Computed values

crystal; system; theory; remark; isotropic ⁶⁹Ga hyperfine coupling a [MHz]; axial ⁶⁹Ga hyperfine coupling b (A∥ = a + 2b) [MHz]
GaN; Mn replacing Ga adjacent to Al replacing Ga, charge 0, spin 2, about Cs symmetry, nucleus: Ga with 4 N at 1.95 Å, 3.18 Å from the atom with the most spin, mean of 2 alike; PBEsol on HSE06 geometries; the isotropic part lacks core polarization; 19.5; 0.96
β-Ga2O3; Ga vacancy defect adjacent to Sn replacing Ga, charge 0, spin 1, on the Ga site with 4 O at a mean 1.84 Å and the Ga site with 4 O at a mean 1.84 Å, about C2h symmetry, nucleus: Ga with 4 O at 1.82 to 1.86 Å, 4.28 Å from the atom with the most spin, mean of 2 alike; DD-PBE0 on HSE06 geometries; the isotropic part lacks core polarization; -2.02; 0.13